Calculated properties

YAgS₂ (P4̄2₁m, #113) / HSE06 / E_f: -1.55 eV per atom
HfCoGe₂ (P4/nmm, #129) / r²SCAN+rVV10 / E_f: -0.47 eV per atom
MnNi₃Ga (C2/c, #15) / HSE06 (remark: doubtful: it includes the strain energy of another functional's geometry) / E_f: -0.29 eV per atom
Ni₇Zn₃ (C2/m, #12) / HSE06 (remark: doubtful: it includes the strain energy of another functional's geometry) / E_f: -0.14 eV per atom